When RbIrS$_2$ (P-3m1, #164) is calculated with DFT-r2SCAN, the electron effective mass is 0.45 m_e.

When PbSn$_2$S$_2$Se (Cmc2$_1$, #36) is calculated with DFT-PBEsol, the electron effective mass is 0.21 m_e.

We ran DFT (LDA) on CsSbSTe (R3m) and found that its electron effective mass is 0.15 m_e.

When Cs$_3$RbPd$_2$Te$_4$ (C2, #5) is calculated with DFT-PBEsol (remark: doubtful), the electron effective mass is 0.56 m_e.

When Ba$_2$La$_2$Cu$_2$S$_4$TeSe (Amm2, #38) is calculated with PBEsol+D3, the electron effective mass is 0.73 m_e.

We ran HSE06+D3(BJ) on Mo$_2$O$_2$Br$_7$Cl (P1, #1) and found that its electron effective mass is 0.98 m_e.

When KBaOH (P4/nmm, #129) is calculated with rMGGAC, the electron effective mass is 0.60 m_e.

When CaCdC$_2$N$_4$ (R-3m, #166) (1 + 1 superlattice) is calculated with HLE17, the electron effective mass is 0.88 m_e.

We ran DFT (LDA) on NaIrS$_2$ (R3m, #160) and found that its electron effective mass is 0.33 m_e.

We ran r²SCAN+D3(BJ) on BiSbSTeSe (Cm, #8) and found that its electron effective mass is 0.36 m_e.

When Ba$_4$YLu$_3$O$_{10}$ (C2, #5) is calculated with DFT-PBEsol, the electron effective mass is 0.47 m_e.

We ran HISS on ScSbCo2O6 (R3) (remark: not the ground state) and found that its electron effective mass is 0.64 m_e.

We ran MN15-L on SrCaS$_2$ (R-3m, #166) and found that its electron effective mass is 0.42 m_e.

When KAg$_3$Se$_2$ (P-3m1, #164) is calculated with DFT-r2SCAN, the electron effective mass is 0.35 m_e.

When ScGa3O6 (P-6m2) is calculated with DFT-r2SCAN, the electron effective mass is 0.27 m_e.

We ran DFT-PBEsol on Na$_2$Li$_2$TiO$_4$ (C2/m, #12) (remark: doubtful) and found that its electron effective mass is 1.77 m_e.

We ran DFT-PBEsol on AgAl$_3$As$_2$Se$_2$ (P-4m2, #115) and found that its electron effective mass is 0.12 m_e.

We ran MGGAC on Al7As3Sb4 (R3m) and found that its electron effective mass is 0.38 m_e.

We ran DFT-r2SCAN on GaNbO4 (F-43m) (remark: doubtful) and found that its electron effective mass is 0.83 m_e.

We ran DFT-r2SCAN on K$_2$Ag$_2$TiS$_4$ (C222, #21) (remark: doubtful) and found that its electron effective mass is 0.89 m_e.

When Sr2MgO2ClBr (I4mm) is calculated with DFT-r2SCAN, the electron effective mass is 0.52 m_e.

We ran DFT-r2SCAN on Cs$_3$RbAu$_2$Bi$_2$ (Pm, #6) and found that its electron effective mass is 0.24 m_e.

When K$_3$NaC$_4$N$_4$ (Pm, #6) is calculated with DFT-PBEsol, the electron effective mass is 1.82 m_e.

We ran HISS on Ga$_2$BP$_3$ (Imm2, #44) and found that its electron effective mass is 0.32 m_e.

We ran DFT-PBEsol on CsK3Au2Bi2 (Pm) and found that its electron effective mass is 0.26 m_e.

When Hg6SeSTe4 (C2, monoclinic) is calculated with DFT-r2SCAN (remark: doubtful: two programs disagree under PBEsol), the electron effective mass is 0.33 m_e.

We ran DFT-r2SCAN on KCaScF$_6$ (P-6, #174) (remark: doubtful) and found that its electron effective mass is 7.69 m_e.

When SnZnS$_2$ (R3m, #160) is calculated with EV93, the electron effective mass is 0.57 m_e.

We ran DFT-r2SCAN on LiInRuH6 (P312, trigonal) and found that its electron effective mass is 0.58 m_e.

We ran PBEsol+SOC on KGaGeS$_4$ (I-4, #82) and found that its electron effective mass is 0.48 m_e.

We ran DFT-r2SCAN on Cs2CaCdBr6 (Fm-3m) and found that its electron effective mass is 0.35 m_e.

We ran DFT-HSE06 on Hg$_3$Mg$_3$Se$_5$Te (P3m1, #156) and found that its electron effective mass is 0.09 m_e.